1T-titanium diselenide in P-3m1, 2D slab, 1 layer / r2SCAN+D3(BJ)-ATM / density of states within about 0.2 eV of the Fermi level: 0.190 states/eV per atom